Calculated properties

Formula & Symmetry & Method & Remark & Result \\
\hline
VZn3 & No. 221 & LDA & - & DOS near E_F (about ±0.2 eV) 0.472 states/eV per atom; ⟨v_F⟩ 3.737 10⁵ m/s \\
GeSn5N8 & I-4 & PET-OMat-S (machine-learned potential) & without LO-TO splitting & top zone-centre optical mode 721 1/cm \\